First-principles data

crystal & space group & case & method & remark & average nearest-neighbor outward relaxation at the defect site [angstrom] & maximum host-atom displacement [angstrom] \\
\hline
monoclinic YSc$_{5}$AlN$_{7}$ & Cm & neutral vacancy on the Sc sublattice ($\mathrm{V_{Sc}}$) (site 4 of 5), 42-atom cell & r²SCAN & - & 0.163 & 0.183 \\
orthorhombic Ir$_{6}$Zn$_{5}$Ge & Cmmm & neutral Ge antisite on the Zn site ($\mathrm{Ge_{Zn}}$) (site 3 of 3), 36-atom cell & r²SCAN & - & -0.002 & 0.058 \\
monoclinic SnHfNb$_{2}$S$_{8}$ & P2/m & neutral vacancy on the Nb sublattice ($\mathrm{V_{Nb}}$) (site 1 of 2), 24-atom cell & r²SCAN+D3(BJ) & doubtful: the cell, or its vacuum, may be too small for this result & 0.122 & 0.725 \\
monoclinic SnZnSeTe & Cm & neutral vacancy on the Zn sublattice ($\mathrm{V_{Zn}}$), 36-atom cell & r²SCAN+rVV10 & - & 0.188 & 0.747 \\
orthorhombic HfNb$_{2}$TiO$_{8}$ & Pmm2 & neutral vacancy on the Nb sublattice ($\mathrm{V_{Nb}}$) (site 1 of 2), 24-atom cell & r²SCAN & - & 0.153 & 0.394 \\
Nb3AlC2N2 & P3m1 & neutral N vacancy (next to 1 Al and 3 Nb), 32-atom cell & r²SCAN & - & 0.018 & 0.128 \\
rhombohedral Zn$_{7}$S$_{6}$Te & R3m & neutral vacancy on the S sublattice ($\mathrm{V_{S}}$) (site 6 of 6), 42-atom cell & r²SCAN & - & -0.136 & 0.666 \\
cubic Ca$_{4}$Cu & Pm-3m & neutral vacancy on the Ca sublattice ($\mathrm{V_{Ca}}$) (12-fold site), 40-atom cell & r²SCAN & - & 0.000 & 0.020 \\
orthorhombic Ge$_{3}$Si$_{2}$C$_{3}$ & Fmm2 & neutral Ge antisite on the Si site ($\mathrm{Ge_{Si}}$), 64-atom cell & HSE06 & - & 0.078 & 0.084 \\
monoclinic WTi$_{8}$CrC$_{10}$ & C2/m & neutral W antisite on the Ti site ($\mathrm{W_{Ti}}$) (site 2 of 4), 40-atom cell & r²SCAN & - & -0.011 & 0.018 \\
triclinic AlPSSe$_{3}$ & P1 & neutral Se antisite on the S site ($\mathrm{Se_{S}}$), 36-atom cell & HSE06 & - & 0.056 & 0.076 \\
monoclinic Sn$_{4}$GeTe$_{5}$ & C2/m & neutral Sn antisite on the Te site ($\mathrm{Sn_{Te}}$) (site 1 of 3), 30-atom cell & r²SCAN & - & -0.155 & 0.160 \\
tetragonal SnSi$_{7}$Ge$_{8}$ & P-42m & neutral vacancy on the Si sublattice ($\mathrm{V_{Si}}$) (site 4 of 4), 32-atom cell & r²SCAN & - & -0.178 & 0.199 \\
hexagonal ScPdSn & P-62c & neutral Sc antisite on the Pd site ($\mathrm{Sc_{Pd}}$) (10-fold site), 36-atom cell & r²SCAN & - & 0.077 & 0.201 \\
Ta5NbRh2 & P-4m2 & neutral Rh vacancy, 32-atom cell & r²SCAN & - & -0.002 & 0.020 \\
monoclinic YFe$_{2}$O$_{4}$ & C2/m & neutral vacancy on the Y sublattice ($\mathrm{V_{Y}}$), 28-atom cell & r²SCAN & - & 0.209 & 0.209 \\